We ran PET-OMat-S (machine-learned potential) on HfVN$_2$ in P$\bar{6}$m2 and found that its lowest ω$_{opt}$(Γ) (< 0 if imaginary) is 165.3 1/cm.

When Mn$_6$InGaN$_2$ in P4/mmm is calculated with MACE-MPA-0 (machine-learned potential), the lowest ω$_{opt}$(Γ) (< 0 if imaginary) is 95.18 1/cm.